First-principles data

We ran PET-OMAD-S (machine-learned potential) on Sc3In2AlN6 (P-3m1, #164) and found that its lowest optical-branch frequency at the BZ center (negative for an imaginary mode) is 73.22 1/cm, its directionally averaged lattice thermal conductivity κL at 300 K is 8.036 W/(m·K), its in-plane (⊥ c) lattice thermal conductivity at 300 K is 8.982 W/(m·K), its phonon thermal conductivity along the c-axis at 300 K is 6.145 W/(m·K) and its average lattice thermal conductivity of the isotopically pure crystal at 300 K is 8.041 W/(m·K).
We ran LDA (VWN) on CdSc3Ag2 (P4/mmm, #123) and found that its D(E) averaged from about 0.2 eV below to about 0.2 eV above EF is 0.951 states/eV per atom.
When TiAuSi2 (P4/mmm, #123) is calculated with PBEsol, the formation enthalpy is -0.34 eV atom⁻¹.
We ran PBEsol on Na2CdSiSeTe3 (Cm, #8) and found that its electron band mass is 0.16 m_e.
When In3AsS3 (Cm, #8) is calculated with r2SCAN, the calculated E_gap is 0.70 eV.
We ran MACE-MPA-0 (machine-learned potential) on La3NiAg2 (P4/mmm, #123) and found that its elastic constant C44 is 5.67 GPa, its VRH Poisson's ratio is 0.403, its longitudinal sound velocity vl (polycrystalline) is 2.926 km/s, its transverse elastic wave velocity in the polycrystal is 1.182 km/s and its Debye temperature (elastic) is 134.3 K.
When NiSiGe (F-43m, #216) is calculated with LAK, the volume per atom is 14.6 Å³ per atom.
When NaHf2N3 (P-3m1, #164) is calculated with BLYP, the volume per atom is 13.1 Å³ per atom.
When Sc2AlN3 (C2/m, #12) (+1.5% shear strain between [010] and [100]) is calculated with HSE06, the average nearest-neighbour interatomic distance is 2.106 angstrom, the minimum first-shell distance around Al is 2.062 angstrom and the maximum first-shell bond length around aluminum is 2.220 angstrom.
When In3AlAs3Sb (R3m) is calculated with r2SCAN, the lowest optical-branch frequency at the BZ center (negative for an imaginary mode) is 33.76 1/cm, the directionally averaged lattice thermal conductivity κL at 300 K is 12.43 W/(m·K), the in-plane (⊥ c) lattice thermal conductivity at 300 K is 14.30 W/(m·K) and the average lattice thermal conductivity of the isotopically pure crystal at 300 K is 12.46 W/(m·K).
We ran HSE06 on L12 Ni3Ge (-1.5% biaxial strain in the (111) plane) and found that its calculated E_gap is 0.00 eV.
When Cd6SSe2Te3 (Pm, #6) is calculated with PBEsol, the calculated E_gap is 0.38 eV.